SiMe3(NHSiMe3) adsorbed on θ-TaN(0001), with a full layer of NH in the places of the next N, molecularly adsorbed at 1.12 per nm²; r2SCAN+rVV10 (remark: an idealized termination); shortest nonbonded distance from adsorbate H to surface Ta: 3.43 Å; largest change in N-H bond length on adsorption: 0.010 Å